Calculated properties

Calculations on intermetallic WCo2Pt(100) surface (#119) (slab thickness = 3.7 Å) with LDA yield a density of states within about 0.2 eV of the Fermi level of 1.811 states/eV per atom and a spin polarisation near the Fermi level of -48.44 %.